Simulation summary

TiBr$_2$Cl in Cmcm was studied in r2SCAN+U+rVV10, where its crystal density equals 3.62 g/cm3 and its E$_{hull}$ (compound itself excluded from the hull) equals 47 meV/atom.

orthorhombic IrSi was studied in r²SCAN, where its crystal density equals 12.95 g/cm3, its E$_{hull}$ (compound itself excluded from the hull) equals -28 meV/atom, its cohesion energy equals 6.63 eV/atom and its N(E$_F$) equals 0.35 per eV per atom. In experiments on IrSi (Pnma), the density is 13.067 g/cm³ (MnP type, X-ray density).

YNi$_4$Si in Cmmm was studied in r²SCAN, where its crystal density equals 7.32 g/cm3, its E$_{hull}$ (compound itself excluded from the hull) equals -62 meV/atom, its cohesion energy equals 5.15 eV/atom and its N(E$_F$) equals 0.59 per eV per atom.

Within r²SCAN, MnCo$_4$Ni in P$\bar{6}$ is found to have a crystal density of 8.71 g/cm3, an E$_{hull}$ (compound itself excluded from the hull) of 164 meV/atom, a cohesion energy of 4.40 eV/atom and a N(E$_F$) of 1.21 per eV per atom.

Within r²SCAN, GdHg$_6$Sn in Fm$\bar{3}$m is found to have a crystal density of 12.34 g/cm3, an E$_{hull}$ (compound itself excluded from the hull) of 96 meV/atom, a cohesion energy of 1.38 eV/atom and a N(E$_F$) of 0.38 per eV per atom.

Within GGA-PBE, SrPdZn in Pnma is found to have a crystal density of 6.28 g/cm3, an E$_{hull}$ (compound itself excluded from the hull) of -53 meV/atom, a cohesion energy of 2.71 eV/atom and a N(E$_F$) of 0.39 per eV per atom.

Mn$_6$IrGe in Fm$\bar{3}$m was studied in r²SCAN, where its crystal density equals 8.71 g/cm3, its E$_{hull}$ (compound itself excluded from the hull) equals 46 meV/atom, its cohesion energy equals 4.01 eV/atom and its N(E$_F$) equals 0.79 per eV per atom.

Within GGA-PBE, Pd$_3$I$_4$Cl$_2$ in I4$_1$22 is found to have a crystal density of 1.99 g/cm3, an E$_{hull}$ (compound itself excluded from the hull) of 13 meV/atom and a cohesion energy of 2.47 eV/atom.

Within r²SCAN, Ba$_2$SrIrO$_6$ in R$\bar{3}$ is found to have a crystal density of 6.88 g/cm3 and a cohesion energy of 5.32 eV/atom.

Within GGA-PBE, rock salt PbSe is found to have a crystal density of 7.92 g/cm3, an E$_{hull}$ (compound itself excluded from the hull) of -321 meV/atom and a cohesion energy of 3.35 eV/atom. In experiments on it, the density is 8.1 g/cm³ (clausthalite, cubic, single crystal) and the cohesive energy is 523 kJ/mol, or 2.71 eV per atom (heats of formation).

Within r²SCAN, Pt$_2$InAl$_2$ in P$\bar{3}$m1 is found to have a crystal density of 10.58 g/cm3, an E$_{hull}$ (compound itself excluded from the hull) of 107 meV/atom, a cohesion energy of 5.03 eV/atom and a N(E$_F$) of 0.19 per eV per atom.

Within r²SCAN, MgGa$_2$O$_4$ in R3m is found to have a crystal density of 5.28 g/cm3, an E$_{hull}$ (compound itself excluded from the hull) of 27 meV/atom and a cohesion energy of 5.04 eV/atom. As measured, MgGa2O4 (spinel, Fd-3m) has a density of 5.298 g/cm³ (X-ray density).